Computed values

r2SCAN+rVV10 predicts that In<sub>5</sub>P<sub>3</sub>Te<sub>3</sub> (Pmm2) has a formation energy from the elements of -0.37 eV atom⁻¹.